Compound	Symmetry	Case	Theory	Remark	Result
TiCrIr6	P-6m2	neutral Cr-on-Ir antisite (site 1 of 2), 24-atom cell, from the pure elements	DFT-r2SCAN	doubtful: the cells may be in different spin or electronic states, so their differences needn't come from the stated change	E_f 0.26 eV
Au1 Ga1 Zr1	P6̄m2	(112̄0) slab, 6.5 Å film	DFT-HSE06	-	calculated energy gap 0.00 eV
Al1 Ge1 Sc1	-	thin film exposing the (100) face, about 8 Å thick (on the ordered crystal's own axes), with In for the outermost Al	DFT (LDA)	-	average DOS within approximately ±0.2 eV of the Fermi level 0.508 states/eV per atom
Cs2 Pd1 S2	Cmc2₁	(010) slab, 12.5 Å film	DFT-r2SCAN	-	ionisation energy 2.72 eV